Simulation summary

- Li6NI3 (I4/m): r2SCAN+SOC r2SCAN gap with SOC 3.13 eV
- TlSeO4 (R32): r2SCAN+SOC r2SCAN gap with SOC 2.13 eV
- Rb₂K₃InI₆ (C2/m): r2SCAN+SOC r2SCAN gap with SOC 3.30 eV
- C₉H₈Br₂O₃ (P2₁): r2SCAN+SOC r2SCAN gap with SOC 2.32 eV
- TlPaSe₃ (R-3): r2SCAN+SOC r2SCAN gap with SOC 0.71 eV
- Al₂Sn₂Se₅ (C2/m): r2SCAN+SOC r2SCAN gap with SOC 0.63 eV
- Tl2ThTe3 (C2/m): r2SCAN+SOC r2SCAN gap with SOC 1.42 eV
- Li₆RuH₈ (Fm-3m): r2SCAN+SOC r2SCAN gap with SOC 1.61 eV
- RbAgH₂ (I-42d): r2SCAN+SOC r2SCAN gap with SOC 2.82 eV
- C₁₃H₁₀ClFO₃S₂ (P-1): r2SCAN+SOC r2SCAN gap with SOC 2.70 eV
- Na₂SrF₄ (I4₁/amd): r2SCAN+SOC r2SCAN gap with SOC 7.01 eV
- Ag₂PbZrCl₈ (P-1): r2SCAN+SOC r2SCAN gap with SOC 2.16 eV